Calculated properties

r2SCAN predicts that YZrSn intermetallic [P4/nmm] has a volume of 26.3 A^3/atom. HSE06 gives Ga₂GeS [I4̄2d] a calculated direct gap Eg^dir of 1.65 eV. r²SCAN with the gap of HSE06, with independent particles predicts that LiSi2N3 [Cmc21] has a maximum refractive index over all polarization directions at a wavelength of 633 nm of 1.99. phonons alone in r²SCAN, at 300 K predicts that scandium selenide (Sc₆Se₅) [C2/m] has an electronic mean free path ℓ at T = 300 K from r²SCAN, with any spin–orbit coupling correction included of 2.9 nm and an intrinsic (phonon-limited) resistivity ρ at 300 K of 115.55 uOhm cm. r2SCAN predicts that Na₂HfSi₂O₇ [P1̄] has a κL along a at 300 K (BTE, r2SCAN) of 2.16 W/(m K), a b-axis lattice thermal conductivity at 300 K from the Boltzmann transport equation with r2SCAN of 2.01 W/(m K), a lattice contribution to the c-axis thermal conductivity at 300 K from Boltzmann transport theory at the r2SCAN level of 1.93 W/(m K), a Λ at κ_cum/κL = 0.5 (r2SCAN phonon BTE, 300 K) of 12.3 nm, an isotopically pure average lattice thermal conductivity at 300 K (r2SCAN, BTE) of 2.05 W/(m K) and a proportion of heat-carrying phonon scattering due to four-phonon interactions in an r2SCAN BTE calculation at 300 K of 16.7 %. r²SCAN+rVV10 predicts that CaRu2As2 [I4/mmm] has a ρ_calc of 7.29 g/cm^3, an energy relative to competing phases of -73 meV/atom, a cohesive energy (E_coh) of 5.08 eV/atom and a Fermi-level density of states of 0.27 per eV per atom. Boltzmann equation in the hybrid HSE06 predicts that AuScSe2 [R-3m] has a κC/(κP + κC) at 300 K (phonon BTE, HSE06) of 1.59 %, a max-to-min anisotropy ratio of the phonon thermal conductivity at 300 K from HSE06 BTE calculations of 1.69, a min. principal κL (300 K, BTE, HSE06) of 4.33 W/(m K), a HSE06-BTE average phonon linewidth normalized by frequency at 300 K of 1.91 % and an average lattice thermal conductivity at 300 K (HSE06) of 5.33 W/(m K). r²SCAN, from the Fermi surface predicts that Sr3Nb5O15 [C2/m] has an average plasma frequency of 2.57 eV. r2SCAN gives Zr₄SiC₂ [Cmcm] a superconducting gap variation across the Fermi surface (r2SCAN, SOC-corrected where applicable) of 48 %, a clean-limit London penetration depth (r2SCAN, with any spin-orbit correction) of 75 nm, a ξ_clean (r²SCAN, incl. spin-orbit coupling correction, if any) of 396 nm, a λ⟨ω²⟩ (r2SCAN, with any SOC correction) of 562 meV² and an Allen–Dynes logarithmic average frequency of 26.9 meV. HSE06+D3 predicts that POBr₃ [Pnma] has a calculated band gap of 4.54 eV. r²SCAN, for the best-conducting or the mean polarisation predicts that strontium nickel germanide (SrNi₂Ge) [P6₃/mmc] (remark: above a zero of ε1 at 2.28 eV that is too damped to count) has a lowest plasmon resonance energy (max-conductivity or avg. polarization) of 12.35 eV. r2SCAN predicts that alabandite (MnS) has a Λ at κ_cum/κL = 0.5 (r2SCAN phonon BTE, 300 K) of 50.2 nm and a proportion of heat-carrying phonon scattering due to four-phonon interactions in an r2SCAN BTE calculation at 300 K of 26.8 %. r2SCAN gives Fe4Ni15Al [P4/mmm] a ρ_calc of 8.65 g/cm^3, an energy relative to competing phases of 0 meV/atom, a cohesive energy (E_coh) of 4.78 eV/atom and a Fermi-level density of states of 0.53 per eV per atom. Meep, on r²SCAN+rVV10 with the gap of HSE06 gives InSiTe3 [P-31m] a WGP extinction ratio at 193 nm of 20.7 dB and a wire-grid transmission for the passed polarisation at 193 nm of 34 %. Boltzmann equation in r²SCAN predicts that Ag₂MgSiSe₄ [I4̄] (temperature: 300) has an average κL at 300 K (BTE, r2SCAN) of 0.51 W/(m K), a 300 K lattice thermal conductivity (LTC) in the lowest-κ direction from r2SCAN Boltzmann transport calculations of 0.46 W/(m K), a ratio of largest to smallest principal lattice thermal conductivity at 300 K from the phonon Boltzmann equation at the r²SCAN level of 1.17, a mean relative phonon linewidth at 300 K (BTE, r2SCAN) of 5.48 % and a proportion of κL due to wave-like phonon tunnelling at 300 K (Boltzmann equation, r2SCAN) of 27.25 %. r2SCAN predicts that gold antimonide (AuSb) [P6₃/mmc] has a degree of current spin polarization (negative when minority-spin dominated) of 0.00 %, a lowest intraband plasma frequency over all polarization directions of 7.78 eV, a highest Drude plasma frequency along any direction of 8.41 eV, a resistivity × mean free path (ρλ) of 9.6 10⁻¹⁶ Ω m², a resistivity times electron mean free path along the axis where the product is smallest of 8.6 10⁻¹⁶ Ω m² and a resistivity times electron mean free path along the axis where the product is largest of 10.2 10⁻¹⁶ Ω m². GW (G₀W₀@HSE06) predicts that BeCdGe₂As₄ [I4̄2m] (start: HSE06) has a calculated band gap of 0.36 eV. r2SCAN predicts that α-Ti has a phonon-limited resistivity at 300 K along the most conductive direction (r2SCAN, with any spin-orbit correction) of 45.58 uOhm cm and a phonon-limited resistivity–density product at 300 K of 215.3 μΩ cm g/cm³. Meep, on r²SCAN gives MgNi2O3(O2) [Cmcm] a dense-line contrast of the mask of 99.7 % and a mask-induced best-focus difference between two pitches of 10.2 nm. r2SCAN gives a (100) slab of ordered Cd₀.₂Zn₀.₈Se [I4̄m2] a surface formation energy of 0.40 J/m². r2SCAN predicts that the (100) surface of Mg3Rh4Al [Im-3m] has a surface formation energy of 2.04 J/m². r²SCAN, from the optical spectrum gives scandium silicide (Sc₅Si₃) [P6₃/mcm] a plasma frequency of the conduction electrons of 1.87 eV. rev-vdW-DF2 gives Bi2SnTe4 [R-3m] a volume of 34.0 A^3/atom. r2SCAN gives hafnium zirconium carbide (HfZr₅C₅) [C2/m] a compression modulus of 204 GPa.